DFT results

Task: estimate the PBEsol ΔSCF on r2SCAN+rVV10 geometries result for an F atom (in F5Mo; bonded to Mo, and to Hf of the surface; one of 2 alike) of the adsorbed product of the step MoF6 → MoF5* + F* on clean m-HfO2(-111) (coverage 0.76 per nm²) (remark: not checked against measurements; the product may have lower forms).
Answer: ΔE_B(F 1s) relative to Mo-bonded F in MoF6 gas -2.89 eV

Q: What does ωB97M-V//r2SCAN+rVV10 give for the reaction Mo(cht)(CO)2* + H2 → Mo(cht)(CO)(H2)* + CO on amorphous Al2O3 with 7.2 OH per nm², carrying the product of Mo(cht)(CO)3 → Mo(cht)(CO)2* + CO (1.11 nm² cell) (remark: not checked against measurements; one patch of a glass that a learned potential made; the slab has a lower form)?
A: The energy of the adsorbed products relative to the separated reactants is 0.65 eV, the reaction energy between isolated reactants and isolated products is 0.90 eV and the E_des of the gaseous product is 0.26 eV.